Within r2SCAN+U+rVV10, Rb2CaMnCl6 (Fm-3m) is found to have a volume of 27.7 Å³ per atom.
Within HSE06 hybrid DFT, boyleite (ZnSO4·4H2O) is found to have a calculated least direct gap of 6.94 eV and a calculated band gap with spin-orbit coupling of 6.92 eV.
Within r2SCAN shifted to the HSE06 gap, CsRbBiF6 (P-31c, No. 163) is found to have a refractive index at 589 nm (across c) of 1.51 and a refractive index at 589 nm (along c) of 1.49.
ZnO (P63mc) was studied in r2SCAN shifted to the HSE06 gap, where its refractive index at long wavelengths equals 1.96, its electronic permittivity equals 3.83, its refractive index at 589 nm equals 2.08, its birefringence at long wavelengths equals 0.003, its birefringence at 589 nm equals 0.000 and its onset of direct absorption at 1 per μm equals 2.45 eV. In the lab, ZnO (wurtzite, P63mc) shows a refractive index of 2.029 (one of two listed values) and an electronic permittivity of 3.7 (298 K). In the lab, ZnO (zincite, P63mc) shows a size of the birefringence of 0.016 (at 589 nm, uniaxial positive).
C10H8N6O7 (P-1, No. 2) was studied in HSE06 hybrid DFT, where its calculated band gap equals 2.71 eV.
Within r2SCAN meta-GGA, ScFeRh2 (Fm-3m, No. 225) is found to have a magnetisation of 0.90 T and a spin polarisation at Fermi level of -57 %.
Within r2SCAN meta-GGA, Pd2Pt3Ga2 (C2/m) is found to have a volume of 15.2 Å³ per atom.
Within r2SCAN meta-GGA, Bi6ZnO7(PO4)2 (C2, No. 5) is found to have a bulk modulus of 58 GPa.
Within r2SCAN meta-GGA, Sr3B2S6 (C2/m, No. 12) is found to have an energy above hull of 85 meV/atom, a cohesive energy of 4.76 eV/atom and a density of 3.00 g/cm³.
Zr3CoNiCuAl3 (P-6, No. 174) was studied in r2SCAN meta-GGA, where its nearest neighbours (Ni–Al) equals 2.44 Å, its nearest neighbours (Cu–Al) equals 2.64 Å and its nearest neighbours (Zr–Co) equals 2.66 Å.
CuInGa (P4_2/mmc, No. 131) was studied in r2SCAN meta-GGA, where its colour CIELAB (L*) equals 90, its colour CIELAB (a*) equals 0.00, its colour CIELAB (b*) equals -2 and its colour CIELAB (C*) equals 2.
Ti2WZn (P4/mmm, No. 123) was studied in r2SCAN meta-GGA, where its interband ε2 (3 eV) equals 17 and its interband ε2 (5 eV) equals 12.
Within r2SCAN meta-GGA, Ba2Sr2Au3 (I2_13, No. 199) is found to have a reflectance (450 nm) of 58 %, a reflectance (550 nm) of 68 %, a reflectance (633 nm) of 71 % and a reflectance (650 nm) of 71 %.
Y5RhTe4 (I4/mmm, No. 139) was studied in r2SCAN+rVV10, where its nearest neighbours (Y–Rh) equals 2.54 Å and its nearest neighbours (Y–Te) equals 3.07 Å.
Within r2SCAN meta-GGA, In4Sn3 (P2_1/m, No. 11) is found to have a nearest neighbours (In–In) of 3.02 Å, a nearest neighbours (In–Sn) of 3.02 Å and a nearest neighbours (Sn–Sn) of 3.02 Å.
Within HSE06 hybrid DFT, HfMoO4 (I4_1/amd, No. 141) is found to have a calculated band gap of 3.13 eV.
Within HSE06 hybrid DFT, InTiVF6 (C2/c, No. 15) is found to have a calculated least direct gap of 2.79 eV.
Within HSE06 hybrid DFT, Ba2Cu2CmNbO8 (P4/mmm) is found to have a calculated band gap of 1.98 eV.
Within r2SCAN+U, MnMoO3(SeO3)·H2O (P-1, No. 2) is found to have a nearest neighbours (H–O) of 0.98 Å, a nearest neighbours (Se–O) of 1.66 Å, a nearest neighbours (Mo–O) of 1.73 Å and a nearest neighbours (Mn–O) of 2.09 Å.
Within r2SCAN+rVV10, K2U2HfSe6 (C2/m, No. 12) is found to have a field gradient Vzz (K) of -1.33 ×10²¹ V/m², a field gradient's asymmetry (K) of 0.20, a quadrupole coupling size (K) of 1.94 MHz, a highest NQR line (K) of 0.976 MHz, a field gradient Vzz (Hf) of -3.35 ×10²¹ V/m² and a field gradient's asymmetry (Hf) of 0.73.
K2MnGeCl6 (P-1, No. 2) was studied in r2SCAN+U+rVV10, where its volume equals 25.7 Å³ per atom.
Within r2SCAN meta-GGA, Pt9GaSn2 (P4/mmm) is found to have an energy of formation of -0.42 eV per atom.
Within r2SCAN meta-GGA, ScPt (Cmcm) is found to have an energy of formation of -1.32 eV per atom. When ScPt (phase not stated) is measured, the formation enthalpy is -209.6 kJ/mol (298 K, high temperature calorimetry).
Within r2SCAN meta-GGA, V4Co5Sb5 (I-4, No. 82) is found to have a nearest neighbours (V–Co) of 2.35 Å and a nearest neighbours (Co–Sb) of 2.44 Å.
Sr2Pt3 (Cmce) was studied in r2SCAN meta-GGA (remark: metallic, and in good metals electrons carry most of the heat), where its bulk over shear modulus equals 2.59, its longitudinal sound speed equals 3.54 km/s, its transverse sound speed equals 1.79 km/s, its mean sound speed equals 2.00 km/s, its Debye temperature equals 209 K and its minimum lattice thermal conductivity equals 0.49 W/(m K).
Within r2SCAN meta-GGA, TlCuPO4 (C2/c) is found to have a gap slope with pressure of -23.5 meV/GPa, a calculated gap slope with log volume of 0.56 eV, a calculated least direct gap slope with log volume of 0.82 eV, a log moment slope with log volume of 0.09 and a hydrostatic bulk modulus of 23.9 GPa.
EuHI (P4/nmm, No. 129) was studied in r2SCAN+rVV10, where its elastic constant (C11) equals 69.5 GPa, its elastic constant (C12) equals 15.7 GPa, its elastic constant (C13) equals 19.2 GPa, its elastic constant (C33) equals 17.3 GPa, its elastic constant (C44) equals 20.7 GPa and its elastic constant (C66) equals 27.7 GPa.
CeOF (cerium oxyfluoride) (P4/nmm, No. 129) was studied in r2SCAN+U shifted to the HSE06 gap, where its refractive index at long wavelengths equals 1.81, its electronic permittivity equals 3.26, its refractive index at 589 nm equals 1.83, its birefringence at long wavelengths equals 0.041, its birefringence at 589 nm equals 0.043 and its Abbe number equals 38.
Within HSE06 hybrid DFT, RbInI3 (P-1, No. 2) is found to have a calculated least direct gap of 2.94 eV, a calculated band gap with spin-orbit coupling of 2.81 eV and a calculated least direct gap with spin-orbit coupling of 2.81 eV.
Within r2SCAN+rVV10, BaAg2Se2 (C2/c, No. 15) is found to have a shear modulus of 11.3 GPa, a Young's modulus of 31.2 GPa, a Poisson ratio of 0.38, a density of 6.05 g/cm³, a hydrostatic bulk modulus of 41.7 GPa and a universal anisotropy index of 7.1.
Within r2SCAN meta-GGA, Ti2CrFeIr2Al2 (P-4m2) is found to have a states at the Fermi level per eV per atom of its element (Ti 3d) of 0.21, a states at the Fermi level per eV per atom of its element (Cr 3d) of 0.24, a states at the Fermi level per eV per atom of its element (Fe 3d) of 0.51, a states at the Fermi level per eV per atom of its element (Ir 5d) of 0.12 and a states at the Fermi level per eV per atom of its element (Al 3p) of 0.082.
ordered In0.2Al0.8Sb (Imm2, No. 44) was studied in r2SCAN+rVV10, where its electron density of states mass equals 0.74 m_e, its effective density of conduction states at 300 K equals 1.6e+19 per cm³, its distance to the next conduction band equals 0.08 eV, its hole mass equals 0.33 m_e, its hole density of states mass equals 0.85 m_e and its effective density of valence states at 300 K equals 2e+19 per cm³.